Calculated properties

GGA-PBEsol predicts that a Cd dopant on a Ga site in ordered Ga0.5Al1.5O3 [R3, rhombohedral] (substitution level 1/4) has a total spin moment per cell of 1 μB and a maximum site-projected spin moment of 0.102 μB. LDA gives Co substituting for Ag in RbAgO [I4/mmm] (1 in 12) (remark: doubtful) a total spin moment per cell of 2 μB. GGA-PBEsol predicts that a neutral Sc monovacancy in ordered Sc0.5In0.5N [P3m1, trigonal] (biaxial ε∥ = -2% on (0001), 36 atoms/cell) (remark: doubtful) has a total spin moment per cell of 1 μB. r²SCAN gives the neutral Pb self-interstitial in rock salt PbSe [Fm-3m, cubic] (32-atom supercell) (remark: doubtful) a total spin moment per cell of 0.500 μB and a maximum site-projected spin moment of 0.038 μB. GGA-PBEsol predicts that a Mg dopant on a Fe site in AlFeLa2O6 [R-3, rhombohedral] (substitution level 1/4) has a total spin moment per cell of 4 μB and a maximum site-projected spin moment of 1.149 μB. GGA-PBE predicts that a neutral Sb monovacancy (next to 1 Ga and 3 In) in Ga2InSb3 [P3m1, trigonal] (24-atom supercell) (remark: doubtful: the moment doesn't fit the electron count, so bands are partly filled on this k-mesh) has a total spin moment per cell of 0.661 μB and a maximum site-projected spin moment of 0.037 μB. GGA-PBE predicts that a Mn dopant on a Li site in LiH2N [P42/ncm, tetragonal] (doped with 6.25% manganese) (remark: doubtful: the moment doesn't fit the electron count, so bands are partly filled on this k-mesh) has a total spin moment per cell of 4.204 μB and a maximum site-projected spin moment of 3.741 μB. GGA-PBE predicts that a neutral Si monovacancy (site 1 of 2) in ordered Ge0.25Si0.75O2 [C2, monoclinic] (24-atom supercell) has a total spin moment per cell of 3.999 μB and a maximum site-projected spin moment of 0.759 μB. HSE06 predicts that a Cu dopant on a Zn site (next to 4 Se) in ordered Cd0.25Zn0.75S0.5Se0.5 [Cm, monoclinic] (at a (11-20) biaxial strain of +2.4% (ordered structure's axes), site fraction 1/12) (remark: doubtful) has a total spin moment per cell of 0.500 μB and a maximum site-projected spin moment of 0.164 μB. r2SCAN+rVV10 predicts that a neutral Sn vacancy in SnSi4C5 [P3m1] (40-atom cell) (remark: doubtful: the moment doesn't fit the electron count, so bands are partly filled on this k-mesh) has a total spin moment per cell of 1.124 μB and a maximum site-projected spin moment of 0.387 μB. GGA-PBEsol predicts that a N dopant on an O site in reidite (ZrSiO4) [I41/a, tetragonal] (doped with 6.25% nitrogen) has a total spin moment per cell of 1 μB and a maximum site-projected spin moment of 0.480 μB. GGA-PBEsol predicts that Co substituting for Cr in NaLiCr2F8 [Immm] (1 in 6) (remark: doubtful: the moment doesn't fit the electron count, so bands are partly filled on this k-mesh) has a total spin moment per cell of 18.02 μB and a maximum site-projected spin moment of 2.718 μB. GGA-PBEsol gives a neutral P vacancy in Al2NP [P3m1] (under -2% of biaxial strain in the (0001) plane (on the ordered crystal's own axes), 36-atom cell) a total spin moment per cell of 1.058 μB and a maximum site-projected spin moment of 0.110 μB. AM05 predicts that an Ag dopant on a Cd site (3-fold site) in Cd4KP3 [R-3m, rhombohedral] (25% Ag doping, -3% biaxial strain in the (0001) plane) (remark: doubtful) has a total spin moment per cell of 0.001 μB and a maximum site-projected spin moment of 0.000 μB. GGA-PBE gives an I dopant on a S site (site 3 of 4) in ordered Hf0.5Zr0.5S2 [P-3m1, trigonal] (substitution level 1/24) (remark: doubtful: the moment doesn't fit the electron count, so bands are partly filled on this k-mesh) a total spin moment per cell of 0.577 μB and a maximum site-projected spin moment of 0.140 μB. GGA-PBEsol predicts that a neutral Mg monovacancy (site 2 of 2) in ordered Cd0.25Mg0.5Zn0.25O [Pm, monoclinic] (32-atom supercell) has a total spin moment per cell of 2 μB and a maximum site-projected spin moment of 0.322 μB.